* C₃H₂F₆O₄S₂ (space group P2₁, No. 4), at 2 gigapascals: HSE06+D3 theoretical Eg (direct) 7.189 eV
* NiAs-type AlP (space group P63/mmc): DFT (LDA) theoretical energy gap 0.00 eV [measured: AlP (cubic, F-43m): band gap 2.42 eV]
* orthorhombic bismuth(III) sulfide: vdW-DF-cx theoretical energy gap 1.31 eV [measured: band gap 1.3 eV (direct)]
* alpha-SrSiO3 (space group C2/c): r²SCAN+D3(BJ) theoretical energy gap 5.30 eV
* Sc₂KRbAs₂O (space group I4mm, No. 107): vdW-DF-C09 theoretical energy gap 0.00 eV
* beta-krypton difluoride, at 8 gigapascals: B1WC theoretical energy gap 4.35 eV
* Zn₄RhIrSr₂ (space group Amm2, No. 38): DFT-PBEsol frequency of the lowest Γ-point optical mode (negative values denote imaginary frequencies) 59.22 cm⁻¹
* carbon tetrafluoride (space group Fdd2, No. 43): rev-vdW-DF2 calculated density 2.234 g/cm^3, average nearest-neighbor distance ⟨dNN⟩ 1.342 Å